DFT results

Compound & Space group & System & Functional & Remark & Result \\
\hline
baddeleyite-type HfO$_2$ & - & nearest-neighbor Va$_\text{O}$–C$_\text{O}$ pair, lowest-energy structure taken separately for each charge & r²SCAN & the supercell may bias an open shell's anisotropy; not checked against measurements & dE_f/dε_∥ ((001) biaxial strain, tension positive, charge state -1, E$_F$ = E$_{VBM}$) -69 meV/%; strain coefficient of the formation energy for uniaxial stress along [100], tension positive, charge state q = -1, E$_F$ = VBM -78 meV/% \\
corundum (Al$_2$O$_3$) & - & point defect C$_\text{O}$, lowest-energy structure taken separately for each charge & HSE & the supercell may bias an open shell's anisotropy; not checked against measurements & dE_f/dε_∥ ((001) biaxial strain, tension positive, charge state -1, E$_F$ = E$_{VBM}$) -261 meV/%; strain derivative of the defect formation energy for uniaxial stress along [100] (tensile strain positive), charge state -1, E$_F$ at the VBM, minimum over defect orientations -109 meV/%; max. dE_f/dε over orientations (uniaxial stress ∥ [100], tensile ε > 0, q = -1, E$_F$ = E$_{VBM}$) -83 meV/% \\
α-quartz SiO2 & P3221 & Ga on Si's site, in its lowest form at each charge & DD-r²SCAN & the supercell may bias an open shell's anisotropy; not checked against measurements & dE_f/dε_∥ ((001) biaxial strain, tension positive, charge state +1, E$_F$ = E$_{VBM}$) -34 meV/%; strain derivative of the defect formation energy for uniaxial stress along [100] (tensile strain positive), charge state +1, E$_F$ at the VBM, minimum over defect orientations -27 meV/%; max. dE_f/dε over orientations (uniaxial stress ∥ [100], tensile ε > 0, q = +1, E$_F$ = E$_{VBM}$) 2 meV/% \\
β-Ga$_2$O$_3$ & C2/m & nearest-neighbor N$_\text{O}$–Cl$_\text{O}$ pair, lowest-energy structure taken separately for each charge & DD-r²SCAN & the supercell may bias an open shell's anisotropy; not checked against measurements & dE_f/dε_∥ ((001) biaxial strain, tension positive, charge state +1, E$_F$ = E$_{VBM}$) -177 meV/%; strain coefficient of the formation energy for uniaxial stress along [100], tension positive, charge state q = +1, E$_F$ = VBM -27 meV/% \\